Calculated properties

2H-stannic sulfide (P-3m1, No. 164), two-dimensional crystal, 4L by PBE+D3(BJ) -> theoretical energy gap 1.35 eV; vs lab value: SnS2 (P-3m1): band gap 2.27 eV (monolayer)
orthorhombic Nb4TaC4N (Amm2, No. 38) by PBE -> mass per unit volume 8.930 g/cm^3, average nearest-neighbor distance 2.255 angstrom, unit cell dimension a 2.866 angstrom, length of lattice vector b 15.18 angstrom, cell length c 5.253 angstrom, average distance from N to its 6 nearest neighbors 2.264 angstrom
rhombohedral TiAl2GaO6 (R3, No. 146) by RPBE (remark: doubtful: it includes the strain energy of another functional's geometry) -> enthalpy of mixing ΔH_mix from the R3 end members TiAl3O6 and TiGa3O6 11.06 meV per atom
dhcp Pd (P63/mmc), neutral Pd vacancy (site 1 of 2), under +1% of biaxial strain in the (0001) plane, 36-atom cell by PBE (remark: doubtful) -> density of states N(E) averaged over approximately EF ± 0.4 eV 1.686 states/eV per atom
Hf2Zr3Pb (P-6m2), neutral Zr interstitial, 24-atom cell, from the pure elements by PBEsol -> E_form 3.89 eV
rhombohedral ordered Cd0.5Hg0.5S (R3m, No. 160), (11-20) facet, thickness t = 8.3 Å by PBEsol -> surface formation energy 0.32 J m-2
MAX-phase Ta2GaC by PBEsol -> V/N 14.0 Å³/atom
InGa4P5 (Cm) by PBEsol -> hole effective mass mh* harmonically averaged over directions 0.213 m₀, shear modulus (VRH average) 47.72 GPa, Young's modulus (Voigt–Reuss–Hill average) 119.5 GPa, polycrystalline Poisson's ratio ν (Hill average) 0.253, hardness (Vickers, empirical estimate) 7.206 GPa
tetragonal MoFePtNi (P4mm, No. 99), (110) facet, thickness t = 3.8 Å by PET-OMat-S (machine-learned potential) -> surface formation energy 2.22 J m-2
orthorhombic Ga5AlP3As3 (Pmm2, No. 25), neutral Ga-on-P antisite (Ga_{P}) (site 1 of 3), 24 atoms per supercell, pure elements as reference by PBE+D3(BJ) (remark: doubtful: it includes the strain energy of another functional's geometry) -> E_form 2.42 eV
SrCuP (P63/mmc), Cd substituting for Cu, 25% Cd by rSCAN -> density of states N(E) averaged over approximately EF ± 0.4 eV 0.230 states/eV per atom
Bi2O2Se (I4/mmm), (101) surface, 3.7 Å film by LAK -> IP 5.28 eV; vs lab value: Bi2O2Se (I4/mmm): ionisation energy 5.1 eV (n-type, valence band level)